BeMnS2 (space group I-42d) / mBEEF / effective mass of electrons 3.47 mₑ
M'-LuTaO4 (space group P2/c), -1.5% biaxial strain in the (010) plane / DFT-r2SCAN / effective mass of electrons 1.89 mₑ
BaLaNiPO₆ (space group No. 8) / DFT-PBEsol (remark: doubtful) / effective mass of electrons 1.93 mₑ
magnesium orthosilicate (space group No. 164), (0001)-plane biaxial strain: -0.8% / PBEsol+D3(BJ) / effective mass of electrons 0.40 mₑ